DFT results

## low-density a-InGaZnO₄ (ρ = 5.53 g/cm³), O atom (bonded to 1 In and 2 Ga; 2.51 Å from the defect) at an O vacancy holding one H (charge +1; as H on metal; the missing O was bonded to 1 In, 2 Ga and 1 Zn; nearest metals Ga at 1.7 Å, In at 2.5 Å, Ga at 2.6 Å, Zn at 2.7 Å and Ga at 3.4 Å)
r²SCAN results
remark: not checked against measurements; a learned potential made the glass; without the cell's charged background, about 0.2 eV higher per unit of positive charge; with the core hole its sign may differ
initial-state O 1s binding-energy shift (relative to its element's mean in the defect-free film): 0.14 eV
initial-state O 1s binding-energy shift (relative to the same atom without the defect): -0.11 eV